Calculated properties

formula	symmetry	case	functional	distance from N to its nearest atom (in the bulk, charge 0) [Å]	Löwdin charge of N (in the bulk, charge 0) [e]	relaxation volume (in the bulk, charge 0) [Å³]
BAs	F-43m	N on As's site at the As core of the 90° Shockley partial, Burgers vector 1/6⟨112⟩, line along ⟨110⟩, glide plane (111), core structure: glide set, with the double-period reconstruction, one defect per 13.5 Å of line	r2SCAN	1.72	-0.29	-18.4